Calculated properties

C8H12Br2Se (space group C2/c) by r2SCAN+rVV10 shifted to the HSE06 gap -> absorption threshold for vertical transitions at α = 1 μm⁻¹ 3.59 eV, calculated onset energy in excess of the band gap Eg 0.07 eV, absorption threshold for vertical transitions at α = 10 μm⁻¹ 4.20 eV, direct-transition absorption coefficient α(589 nm) 0.00 per μm, ideal solar cell efficiency for a 0.5 μm thick absorber with direct absorption only 0.9 %